First-principles data

Within DFT-HSE06, BiAlCd2O6 [R3, No. 146] is found to have a computed energy gap of 1.9 eV.
Within DFT-HSE06, Hg4SSe3 [R-3m] is found to have a computed energy gap of 0.0 eV.
MoTiZr2N4 [I4/mmm, No. 139] was studied in DFT-HSE06, where its computed energy gap equals 0.0 eV.
Within M06-HF, SnZnCu2S2Se2 [Fmm2, No. 42] is found to have a computed energy gap of 6.3 eV.
MgGeZn2S4 [Pmm2, No. 25] was studied in DFT-HSE06, where its computed energy gap equals 2.1 eV.
Within GFN1-xTB (tight binding), Mo2PtS3Se3 [P3m1, No. 156] (remark: doubtful: it relaxed to a cell whose proportions differ from the given one's by over 8%) is found to have a computed energy gap of 0.0 eV.
Within HSEsol, ordered Sc0.75Al0.25N [I4/mmm, No. 139] (biaxial ε_∥ = -1%, (001) plane) is found to have a computed energy gap of 1.3 eV.
SnPb2S2Se [P3m1, No. 156] was studied in optPBE-vdW, where its computed energy gap equals 0.3 eV.
GaFe3Si2 [P6/mmm, No. 191] ((0001) biaxial strain, ε_∥ = +1.6%, ε_⊥ = 0) was studied in HSE03, where its computed energy gap equals 0.0 eV.
Within DFT-PBEsol, ordered Mg0.75Hg0.25Se [P-43m, No. 215] (biaxial ε_∥ = +2.4%, (111) plane) is found to have a computed energy gap of 1.1 eV.
ZrS3 [P21/m, No. 11] (under uniaxial strain of +0.75% in the [100] direction) was studied in HSE06+D3(BJ), where its computed energy gap equals 1.9 eV. When unstrained ZrS3 (monoclinic, P21/m) is measured, the optical gap is 2.17 eV (single crystal, optical transmission).
SnSc2PbO6 [R3, No. 146] was studied in B1WC, where its computed energy gap equals 3.5 eV.
RuNb2 [P-3m1, No. 164] was studied in MS0, where its computed energy gap equals 0.0 eV.
Ga3B4P7 [I-4m2, No. 119] (pressure: 3 GPa) was studied in DD-r²SCANH, where its computed energy gap equals 1.1 eV.
In5PAs3Sb [R3m, No. 160] was studied in DFT-HSE06, where its computed energy gap equals 0.0 eV.
Within DFT-HSE06, InZr2C [R3m, No. 160] (in the unit cell of Nb2InC) is found to have a computed energy gap of 0.0 eV.